Simulation summary

Within r2SCAN+D3(BJ), AuS₂Cl in C222₁ is found to have a lattice constant a of 8.264 angstrom, a b lattice parameter of 11.05 angstrom, a lattice constant c of 4.266 angstrom, a mass density of 5.056 g/cm3, an average nearest-neighbor distance of 2.170 angstrom and an average bond length from Au to its 4 closest atoms of 2.411 angstrom.